{"compound": "α-As2Te3", "space_group": "C2/m", "system": "vanadium (V, which isn't a vacancy) on As's site, on the 4i site with 6 Te neighbours at a mean 2.87 Å", "method": "r²SCAN+rVV10 with HSE06 band edges", "remark": "this method missed its lab check on levels", "zero-phonon line energy E_ZPL for capture of a hole by the defect with charge -1 [eV]": 0.47, "relaxation energy E_rel (hole capture, initial charge -1) [eV]": 0.09, "emission linewidth at room temperature for hole capture by the -1 charge state [eV]": 0.16}
{"compound": "Al3GaP4", "space_group": "P-43m", "system": "point defect Au(Ga), chemically ordered alloy", "method": "r²SCAN with HSE06 band edges", "ZPL energy for electron capture by the 0 charge state [eV]": 1.30, "Franck–Condon shift for electron capture at charge 0 [eV]": 0.17, "mean energy of the phonons coupled to electron capture by a center of charge 0 [meV]": 40, "lower bound on the HR factor for electron capture at charge 0": 4.2, "configuration-coordinate crossing-point barrier for electron capture by the 0 charge state [eV]": 1.94, "free-to-bound emission linewidth at room temperature (electron capture in charge state 0) [eV]": 0.24}
{"compound": "α-quartz germanium dioxide", "space_group": "P3121", "system": "point defect Rh(Ge)", "method": "r²SCAN with HSE06 band edges", "ZPL energy for electron capture by the +1 charge state [eV]": 2.98, "Franck–Condon shift for electron capture at charge +1 [eV]": 1.12, "mean energy of the phonons coupled to electron capture by a center of charge +1 [meV]": 74, "configuration-coordinate crossing-point barrier for electron capture by the +1 charge state [eV]": 0.78, "free-to-bound emission linewidth at room temperature (electron capture in charge state +1) [eV]": 0.72}
{"compound": "cristobalite-like GeSe2", "space_group": "I-42d", "system": "Mn on Ge's site", "method": "HSE06", "remark": "this method missed its lab check on levels", "zero-phonon line energy E_ZPL for capture of a hole by the defect with charge -2 [eV]": 1.31, "relaxation energy E_rel (hole capture, initial charge -2) [eV]": 0.25, "mean phonon energy of the q → q + 1 hole-capture transition with q = -2 [meV]": 25, "lower limit of the Huang-Rhys parameter for hole capture at q = -2": 10.0, "ΔEb (classical, nonradiative hole capture, q = -2) [eV]": 1.14, "peak photon energy emitted if hole capture by the -2 charge state is radiative [eV]": 1.06}
{"compound": "MgZn7Se8", "space_group": "F-43m", "system": "Sn on Mg's site, an ordered alloy", "method": "DD-RSH-CAM", "zero-phonon line energy E_ZPL for capture of a hole by the defect with charge +1 [eV]": 1.84, "relaxation energy E_rel (hole capture, initial charge +1) [eV]": 0.56, "mean phonon energy of the q → q + 1 hole-capture transition with q = +1 [meV]": 23, "lower limit of the Huang-Rhys parameter for hole capture at q = +1": 24.2, "ΔEb (classical, nonradiative hole capture, q = +1) [eV]": 0.74, "peak photon energy emitted if hole capture by the +1 charge state is radiative [eV]": 1.28}
{"compound": "ZnMgSe2", "space_group": "P-4m2", "system": "point defect N(i), chemically ordered alloy", "method": "r²SCAN+rVV10 with HSE06 band edges", "remark": "a lower state may be missing", "zero-phonon line energy E_ZPL for capture of a hole by the defect with charge -1 [eV]": 1.49, "relaxation energy E_rel (hole capture, initial charge -1) [eV]": 0.57, "mean phonon energy of the q → q + 1 hole-capture transition with q = -1 [meV]": 38, "ΔEb (classical, nonradiative hole capture, q = -1) [eV]": 0.36, "emission linewidth at room temperature for hole capture by the -1 charge state [eV]": 0.44}
{"compound": "zinc-blende GeSi", "space_group": "F-43m", "system": "point defect Nb(Si)", "method": "r²SCAN with HSE06 band edges", "ZPL energy for electron capture by the 0 charge state [eV]": 0.66}
{"compound": "Ge4SeS3", "space_group": "P-1", "system": "Mo on Ge's site, an ordered alloy, on the 2i site with 3 S neighbours at a mean 2.44 Å", "method": "HSE06", "ZPL energy for electron capture by the +1 charge state [eV]": 0.86, "Franck–Condon shift for electron capture at charge +1 [eV]": 0.23, "mean energy of the phonons coupled to electron capture by a center of charge +1 [meV]": 26, "lower bound on the HR factor for electron capture at charge +1": 8.9, "configuration-coordinate crossing-point barrier for electron capture by the +1 charge state [eV]": 0.42, "emission peak energy for radiative electron capture in charge state +1 [eV]": 0.63}
{"compound": "hexagonal lanthanum oxide", "system": "point defect Bi(La)", "method": "r²SCAN with HSE06 band edges", "zero-phonon line energy E_ZPL for capture of a hole by the defect with charge -2 [eV]": 3.69, "relaxation energy E_rel (hole capture, initial charge -2) [eV]": 1.08, "mean phonon energy of the q → q + 1 hole-capture transition with q = -2 [meV]": 35, "lower limit of the Huang-Rhys parameter for hole capture at q = -2": 30.5, "ΔEb (classical, nonradiative hole capture, q = -2) [eV]": 1.57, "emission linewidth at room temperature for hole capture by the -2 charge state [eV]": 0.60}
{"compound": "Al7InN8", "space_group": "Cm", "system": "point defect B(In), chemically ordered alloy", "method": "r²SCAN with HSE06 band edges + a polaron self-interaction correction", "ZPL energy for electron capture by the +1 charge state [eV]": 3.66, "Franck–Condon shift for electron capture at charge +1 [eV]": 1.21, "mean energy of the phonons coupled to electron capture by a center of charge +1 [meV]": 59, "lower bound on the HR factor for electron capture at charge +1": 20.6, "configuration-coordinate crossing-point barrier for electron capture by the +1 charge state [eV]": 1.25, "free-to-bound emission linewidth at room temperature (electron capture in charge state +1) [eV]": 0.69}
{"compound": "MgAl2O4 spinel", "space_group": "Fd-3m", "system": "Sb on Al's site", "method": "r²SCAN with HSE06 band edges", "zero-phonon line energy E_ZPL for capture of a hole by the defect with charge 0 [eV]": 3.96, "relaxation energy E_rel (hole capture, initial charge 0) [eV]": 1.35, "mean phonon energy of the q → q + 1 hole-capture transition with q = 0 [meV]": 69, "lower limit of the Huang-Rhys parameter for hole capture at q = 0": 19.5, "ΔEb (classical, nonradiative hole capture, q = 0) [eV]": 1.27, "emission linewidth at room temperature for hole capture by the 0 charge state [eV]": 0.77}
{"compound": "bixbyite yttrium oxide", "system": "point defect Ni(i)", "method": "HSE06", "remark": "a lower state may be missing; this method missed its lab check on levels", "ZPL energy for electron capture by the +2 charge state [eV]": 2.84, "Franck–Condon shift for electron capture at charge +2 [eV]": 1.49, "emission peak energy for radiative electron capture in charge state +2 [eV]": 1.35, "free-to-bound emission linewidth at room temperature (electron capture in charge state +2) [eV]": 0.75}
{"compound": "alpha-molybdenum ditelluride", "system": "point defect Ru(i)", "method": "HSE06", "remark": "a lower state may be missing; this method missed its lab check on levels", "zero-phonon line energy E_ZPL for capture of a hole by the defect with charge -1 [eV]": 0.80}
{"compound": "CdMg3Te4", "space_group": "P-43m", "system": "point defect Pd(Cd), chemically ordered alloy", "method": "DD-RSH-CAM", "ZPL energy for electron capture by the 0 charge state [eV]": 1.97, "Franck–Condon shift for electron capture at charge 0 [eV]": 0.28, "mean energy of the phonons coupled to electron capture by a center of charge 0 [meV]": 25, "lower bound on the HR factor for electron capture at charge 0": 11.0, "configuration-coordinate crossing-point barrier for electron capture by the 0 charge state [eV]": 2.57, "emission peak energy for radiative electron capture in charge state 0 [eV]": 1.69}
{"compound": "ZnTe", "space_group": "F-43m", "system": "Bi on Te's site", "method": "r²SCAN+rVV10 with HSE06 band edges", "remark": "this method missed its lab check on levels", "ZPL energy for electron capture by the 0 charge state [eV]": 1.66, "Franck–Condon shift for electron capture at charge 0 [eV]": 0.16, "mean energy of the phonons coupled to electron capture by a center of charge 0 [meV]": 21, "lower bound on the HR factor for electron capture at charge 0": 7.6, "configuration-coordinate crossing-point barrier for electron capture by the 0 charge state [eV]": 3.48, "free-to-bound emission linewidth at room temperature (electron capture in charge state 0) [eV]": 0.22}
{"compound": "AlGa3P4", "space_group": "P-43m", "system": "point defect Ir(Ga), chemically ordered alloy", "method": "r²SCAN with HSE06 band edges", "remark": "a lower state may be missing", "ZPL energy for electron capture by the +1 charge state [eV]": 1.51, "Franck–Condon shift for electron capture at charge +1 [eV]": 0.24, "mean energy of the phonons coupled to electron capture by a center of charge +1 [meV]": 28, "lower bound on the HR factor for electron capture at charge +1": 8.5, "configuration-coordinate crossing-point barrier for electron capture by the +1 charge state [eV]": 1.68, "free-to-bound emission linewidth at room temperature (electron capture in charge state +1) [eV]": 0.27}
{"compound": "C-type Dy2O3", "system": "Cu on the Dy site, 8a site, CN = 6 (O), d_avg = 2.28 Å", "method": "HSE06", "remark": "this method missed its lab check on levels", "zero-phonon line energy E_ZPL for capture of a hole by the defect with charge -2 [eV]": 3.60, "relaxation energy E_rel (hole capture, initial charge -2) [eV]": 1.85, "mean phonon energy of the q → q + 1 hole-capture transition with q = -2 [meV]": 35, "lower limit of the Huang-Rhys parameter for hole capture at q = -2": 52.8, "ΔEb (classical, nonradiative hole capture, q = -2) [eV]": 0.41, "peak photon energy emitted if hole capture by the -2 charge state is radiative [eV]": 1.75}
{"compound": "ZnMgO2", "space_group": "Pmc21", "system": "point defect Si(i), chemically ordered alloy", "method": "r²SCAN with HSE06 band edges", "remark": "a lower state may be missing; an unsure finite-size correction", "zero-phonon line energy E_ZPL for capture of a hole by the defect with charge +2 [eV]": 2.45, "relaxation energy E_rel (hole capture, initial charge +2) [eV]": 2.52}
{"compound": "AlGaSb2", "space_group": "P-4m2", "system": "point defect Ti(Al), chemically ordered alloy", "method": "DD-RSH-CAM", "remark": "this method missed its lab check on levels", "zero-phonon line energy E_ZPL for capture of a hole by the defect with charge -1 [eV]": 0.62, "relaxation energy E_rel (hole capture, initial charge -1) [eV]": 0.08, "peak photon energy emitted if hole capture by the -1 charge state is radiative [eV]": 0.54, "emission linewidth at room temperature for hole capture by the -1 charge state [eV]": 0.15}